Simulation summary

With DFT (r2SCAN), we obtain for Si at an interstitial site in trigonal Mn2Fe7 (P-3m1, trigonal) a ΔV_rel(Si_i) of 14.0 Å³ and a net cell magnetic moment change ΔM for one added Si atom of -0.59 μB.
With DFT (r2SCAN), we obtain for Si at an interstitial site in orthorhombic MnFeCo6 (Amm2, orthorhombic) a ΔV_rel(Si_i) of 17.6 Å³ and a net cell magnetic moment change ΔM for one added Si atom of -1.5 μB.
With DFT (r2SCAN), we obtain for interstitial Si in LaNi2ZnAl4 (Immm) a ΔV_rel(Si_i) of 24.0 Å³ and a net cell magnetic moment change ΔM for one added Si atom of 0.00 μB.
Calculations on interstitial Si in Sc3SbTe3 (I4132) with r²SCAN+rVV10 (remark: with one Sc atom pushed out of its site) yield a ΔV_rel(Si_i) of 2.6 Å³.